Crystal, Symmetry, Case, Functional, Result
wurtzite zinc(II) selenide, -, "Li_Zn center, at the chemical potential limit most favorable to the defect", r2SCAN with HSE06 band edges, defect formation energy of the +1 charge state for EF at the valence band edge 1.41 eV; defect formation energy of the 0 charge state for EF at the valence band edge 1.04 eV; defect formation energy of the -1 charge state for EF at the valence band edge 1.15 eV
In2Ba4Te2Se5, P4/mbm, "La_Ba center, 4g site at (0.15, 0.66, 0), under growth conditions most favorable to the defect", r2SCAN+rVV10 with HSE06 band edges, defect formation energy of the +2 charge state for EF at the valence band edge -0.91 eV; defect formation energy of the +1 charge state for EF at the valence band edge -1.30 eV; defect formation energy of the -1 charge state for EF at the valence band edge 2.88 eV